Sc8ZrN6 (C2/m) was studied in DFT (r2SCAN) (remark: the crystal is unstable), where its energy released on reaction with solid Cu equals 3.01 eV per Cu atom.

HfTa3C4 (Pm-3m) was studied in DFT (r2SCAN), where its energy released on reaction with solid Cu equals 0.00 eV per Cu atom and its first-step mass gain due to Cu uptake equals 0.0 %.